First-principles data

- TaO(110) slab (Pm$\bar{3}$m), d$_{slab}$ = 15.8 Å: DFT-r2SCAN E$_{surf}$ 2.93 J/m^2
- AlBNP(11$\bar{2}$0) slab (P3m1), d$_{slab}$ = 6.3 Å: WC (remark: doubtful: it includes the strain energy of another functional's geometry) E$_{surf}$ 1.42 J/m^2
- CoSb$_{2}$O$_{6}$(10$\bar{1}$1) slab (P$\bar{3}$1m), d$_{slab}$ = 9.4 Å: DFT-r2SCAN (remark: not the ground state) E$_{surf}$ 1.10 J/m^2
- TaBa$_{2}$S$_{2}$Se$_{2}$(001) slab (I4/mmm), d$_{slab}$ = 16.1 Å: DFT-PBEsol E$_{surf}$ 0.28 J/m^2